SrWSiN₄ in P6₃, temperature: 300; Boltzmann equation in PET-MAD, on a structure that the potential relaxed and DFT didn't; share of the heat-carrying phonons' scattering that is by four-phonon collisions at 300 K by the Boltzmann equation in a learned potential 12.6 %; free path beyond which half of the heat is carried at 300 K by the Boltzmann equation in a learned potential 3.1 nm; lattice thermal conductivity along c at 300 K by the Boltzmann equation in a learned potential 1.60 W/(m K)
GeSiB₃₁As₃₁ in R3m, temperature: 300; Boltzmann equation in PET-MAD, on a structure that the potential relaxed and DFT didn't; share of the heat-carrying phonons' scattering that is by four-phonon collisions at 300 K by the Boltzmann equation in a learned potential 15.2 %; free path beyond which half of the heat is carried at 300 K by the Boltzmann equation in a learned potential 523.4 nm; lattice thermal conductivity along a at 300 K by the Boltzmann equation in a learned potential 290.14 W/(m K); lattice thermal conductivity along b at 300 K by the Boltzmann equation in a learned potential 290.14 W/(m K); lattice thermal conductivity along c at 300 K by the Boltzmann equation in a learned potential 368.06 W/(m K)
HfZrNi₂InBi in F-43m, temperature: 300; Boltzmann equation in PET-MAD, on a structure that the potential relaxed and DFT didn't; share of the heat-carrying phonons' scattering that is by four-phonon collisions at 300 K by the Boltzmann equation in a learned potential 3.3 %; free path beyond which half of the heat is carried at 300 K by the Boltzmann equation in a learned potential 60.2 nm; lattice thermal conductivity along a at 300 K by the Boltzmann equation in a learned potential 6.53 W/(m K); lattice thermal conductivity along b at 300 K by the Boltzmann equation in a learned potential 6.53 W/(m K); lattice thermal conductivity along c at 300 K by the Boltzmann equation in a learned potential 6.53 W/(m K)
Na₄Mo₃CrSi₄B₄P₁₆ in R3m, temperature: 300; Boltzmann equation in PET-MAD, on a structure that the potential relaxed and DFT didn't; share of the heat-carrying phonons' scattering that is by four-phonon collisions at 300 K by the Boltzmann equation in a learned potential 7.1 %; free path beyond which half of the heat is carried at 300 K by the Boltzmann equation in a learned potential 55.8 nm; lattice thermal conductivity along a at 300 K by the Boltzmann equation in a learned potential 14.29 W/(m K); lattice thermal conductivity along b at 300 K by the Boltzmann equation in a learned potential 14.29 W/(m K); lattice thermal conductivity along c at 300 K by the Boltzmann equation in a learned potential 2.34 W/(m K)
ZnBe₃₁O₃₂ in P-43m, temperature: 300; Boltzmann equation in PET-MAD, on a structure that the potential relaxed and DFT didn't; share of the heat-carrying phonons' scattering that is by four-phonon collisions at 300 K by the Boltzmann equation in a learned potential 2.6 %; free path beyond which half of the heat is carried at 300 K by the Boltzmann equation in a learned potential 53.5 nm; lattice thermal conductivity along a at 300 K by the Boltzmann equation in a learned potential 81.63 W/(m K); lattice thermal conductivity along b at 300 K by the Boltzmann equation in a learned potential 81.63 W/(m K); lattice thermal conductivity along c at 300 K by the Boltzmann equation in a learned potential 81.63 W/(m K)
Zr10Rh9CuSn2Bi8 in P-4, temperature: 300; Boltzmann equation in PET-MAD, on a structure that the potential relaxed and DFT didn't; share of the heat-carrying phonons' scattering that is by four-phonon collisions at 300 K by the Boltzmann equation in a learned potential 3.9 %; free path beyond which half of the heat is carried at 300 K by the Boltzmann equation in a learned potential 77.4 nm; lattice thermal conductivity along a at 300 K by the Boltzmann equation in a learned potential 6.11 W/(m K); lattice thermal conductivity along b at 300 K by the Boltzmann equation in a learned potential 6.11 W/(m K); lattice thermal conductivity along c at 300 K by the Boltzmann equation in a learned potential 6.80 W/(m K)
Ta₉Co₈CuZnGe₈ in P31m, temperature: 300; Boltzmann equation in PET-MAD, on a structure that the potential relaxed and DFT didn't; share of the heat-carrying phonons' scattering that is by four-phonon collisions at 300 K by the Boltzmann equation in a learned potential 2.3 %; free path beyond which half of the heat is carried at 300 K by the Boltzmann equation in a learned potential 129.8 nm; lattice thermal conductivity along a at 300 K by the Boltzmann equation in a learned potential 14.66 W/(m K); lattice thermal conductivity along b at 300 K by the Boltzmann equation in a learned potential 14.66 W/(m K); lattice thermal conductivity along c at 300 K by the Boltzmann equation in a learned potential 14.31 W/(m K)
Sr₃PtGe₂Te₃O₁₈ in P312, temperature: 300; Boltzmann equation in PET-MAD, on a structure that the potential relaxed and DFT didn't; share of the heat-carrying phonons' scattering that is by four-phonon collisions at 300 K by the Boltzmann equation in a learned potential 3.5 %; free path beyond which half of the heat is carried at 300 K by the Boltzmann equation in a learned potential 24.8 nm; lattice thermal conductivity along a at 300 K by the Boltzmann equation in a learned potential 7.23 W/(m K); lattice thermal conductivity along b at 300 K by the Boltzmann equation in a learned potential 7.23 W/(m K); lattice thermal conductivity along c at 300 K by the Boltzmann equation in a learned potential 2.99 W/(m K)
TlBaLaSc₂Se₂S₄ in Cc, temperature: 300; Boltzmann equation in PET-MAD, on a structure that the potential relaxed and DFT didn't; share of the heat-carrying phonons' scattering that is by four-phonon collisions at 300 K by the Boltzmann equation in a learned potential 15.5 %; free path beyond which half of the heat is carried at 300 K by the Boltzmann equation in a learned potential 10.3 nm; lattice thermal conductivity along a at 300 K by the Boltzmann equation in a learned potential 0.55 W/(m K); lattice thermal conductivity along c at 300 K by the Boltzmann equation in a learned potential 0.66 W/(m K)